DFT results

We ran hybrid DFT (HSE06) on Nb4W3Mo2 (10-10) (No. 164) (11.7 Å slab) and found that its workfunction is 3.94 eV. When V5Ru2 (001) (No. 12) (13.1 Å slab) is calculated with DFT (PBEsol), the workfunction is 3.90 eV. When the (101) surface of NbPd2Al3 (P4/mmm) (14.1 Å film) is calculated with DFT (r2SCAN), the workfunction is 4.45 eV. We ran DFT (PBEsol) on a (100) slab of HfCuSi2 (thickness ≈ 7 Å, Au substituted for the outermost Cu) and found that its workfunction is 4.74 eV.